Simulation summary

crystal  space group  theory  valence-band hole effective mass at an angle of 5° to a [m_e]  hole effective mass along [010] [m_e]
C6H6BrNO2  No. 14  r²SCAN+rVV10  24  26